DFT results

Formula  Space group  System  Functional  Remark  Ionization potential [eV]
BeCdZnTe3  P3m1  (11-20) surface, 6.4 Å film  HSE12  -  6.0
SrPb2F6  Immm  (001) surface, 6.2 Å film  rev-vdW-DF2  -  6.2
tetragonal Ag$_{2}$MgGeTe$_{4}$(1 0 0) slab  #121  film thickness 9.5 Å  DFT (PBEsol)  -  5.2
In5Cl3I2  C2/m  (100) surface, 12.7 Å film  HSE06 hybrid DFT  -  5.5
Mg$_{2}$SeI$_{2}$  -  two-dimensional structure  HSE06 hybrid DFT  -  6.8
CsAc2F7  Cmmm  (100) surface, 3.9 Å film  HSE06 hybrid DFT  -  8.9
MgHg2Zn2Te5  R3m  (11-20) surface, 6.7 Å film  DFT (PBEsol)  -  5.2
sodium tin bromide  -  two-dimensional structure  r2SCAN meta-GGA  -  6.5
monoclinic ordered PdSe$_{0.5}$S$_{1.5}$(1 0 0) slab  #4  film thickness 5.8 Å  r2SCAN+rVV10  -  5.5
trigonal Ba$_{3}$Se$_{2}$Po(10-10) slab  #164  film thickness 12.3 Å  HSE06 hybrid DFT  -  4.2
tetragonal ordered PbS$_{0.2}$Se$_{0.6}$Te$_{0.2}$(1 0 0) slab  #107  film thickness 4.3 Å  BLYP  -  4.5
monoclinic strontium scandium copper telluride SrScCuTe$_{3}$(0 1 0) slab  #11  film thickness 10.5 Å  MS1  -  4.6
monoclinic SnZnAsSb(0 1 0) slab  #9  film thickness 12.9 Å  HSE06 hybrid DFT  -  5.0
hexagonal potassium chromite(11-20) slab  #194  film thickness 7.6 Å  HSE06 hybrid DFT  not the ground state  2.8
InSb3Se6  P21/m  (010) surface, 8.2 Å film  DFT-LDA  -  5.2
rhombohedral CuScOS(11-20) slab  #166  film thickness 7.2 Å  DFT (PBEsol)  -  4.9
trigonal yttrium silver selenide YAgSe$_{2}$(11-20) slab  #164  film thickness 16.1 Å  optB88-vdW  -  5.4
monoclinic zinc tungstate(0 0 1) slab  #14  film thickness 10.3 Å  r2SCAN+rVV10  -  7.6
monoclinic barium titanium selenide Ba$_{2}$Ti$_{3}$Se$_{8}$(1 1 0) slab  #12  film thickness 13.2 Å  sX-LDA  -  5.1
ordered Mg$_{0.2}$Cd$_{0.8}$O  -  (001) surface slab, approximately 9 Å thick  DFT-LDA  -  5.3
monoclinic VBaAs$_{2}$O$_{8}$(1 0 0) slab  #12  film thickness 4.1 Å  r2SCAN+SOC  -  6.6
monoclinic magnesium tin zinc oxide MgSnZn$_{2}$O$_{4}$(0 1 0) slab  #8  film thickness 8.4 Å  SG4  doubtful: the cells may differ in a second way, such as a distortion that only some of them made, so their differences needn't come from the stated change  4.0
tetragonal indium aluminum nitride In$_{2}$AlN$_{3}$(1 0 0) slab  #119  film thickness 8.4 Å  DFT (PBEsol)  -  5.3
monoclinic lanthanum yttrium sulfide(1 1 0) slab  #11  film thickness 10.6 Å  r2SCAN+SOC  -  6.1